Formula	Case	Functional	Remark	Initial-state O 1s core-level binding energy shift relative to the O average in the defect-free film [eV]	ΔE_B(O 1s, initial state) with respect to the same site in the defect-free cell [eV]
InGaZnO4 quenched into the amorphous state at 3 K ps⁻¹	O atom (bonded to 2 In and 2 Zn; 2.97 Å from the defect) at an O vacancy holding one H (charge +1; as H on metal; the missing O was bonded to 3 In and 1 Zn; nearest metals Zn at 2.0 Å, In at 2.0 Å, In at 2.7 Å, In at 3.1 Å and Ga at 3.3 Å)	r²SCAN	not checked against measurements; a learned potential made the glass; without the cell's charged background, about 0.2 eV higher per unit of positive charge; with the core hole its sign may differ	-0.42	0.17